Calculated properties

wurtzite AlN with In on 41.7% of the cation sites, stress-free, one quasi-random Al28In20N48 cell by r2SCAN+rVV10 → V per cation 24.60 Å³, ratio of the c to the a lattice parameter 1.614, mean dimensionless internal parameter, u 0.3793
gallium-doped TiO₂ anatase with interstitial hydrogen (1 Ga in place of Ti and 1 H_int in 8 formula units), most stable of the configurations tested, unstressed P1 structure, axes as in ideal anatase with a ≤ b, single-domain constant-strain values at 0 K by DFT (LDA) (remark: the same calculation in r2SCAN+rVV10 missed its lab check) → average static permittivity ⟨εs⟩ 36.9, total (electronic + ionic) dielectric constant along a 42.9, static dielectric constant along b 45.0, total (ionic + electronic) dielectric constant in the c direction 22.8
slab model of the orthorhombic Pca21 ZrO₂ (111) surface (free-standing, 5 cation layers), polarization along c, 2 F⁻ adsorbed on the positive surface and 2 O replaced by F on the negative surface per 46 Å² cell by PBEsol on r2SCAN+rVV10 geometries (remark: not checked against measurements; includes the effect of the field from its faces' net charge) → slab excess energy over the bulk crystal and isolated HF and H₂O at 0 K, divided by the combined area of both faces 0.343 J/m², excess energy over the bulk monoclinic (P21/c) polymorph and free HF and H₂O molecules at 0 K 150.2 meV per cation, reaction energy per pair of surface charges added to the bare film, consuming HF and releasing H₂O (negative = favorable) -2.708 eV
CH₄ adsorbed on the Ir(111) surface precovered with 7.8 × 10^14 CH₃/cm², slab area 1.03 × 10⁻¹⁴ cm² per cell by optB88-vdW//rev-vdW-DF2 (remark: the same calculation in rev-vdW-DF2 missed its lab check on clean surfaces) → ΔE_ads (negative for stable adsorption) -0.16 eV, change in adsorption energy relative to the clean surface (positive = weaker binding) 0.01 eV